PBEsol gives WV3O8 in P2/m a min. W–1NN distance of 1.915 Å and a distance from W to its farthest first-shell neighbor of 2.003 Å.
r²SCAN predicts that tungsten pentoxide in C2/c has a min. W–1NN distance of 1.846 Å and a distance from W to its farthest first-shell neighbor of 2.105 Å.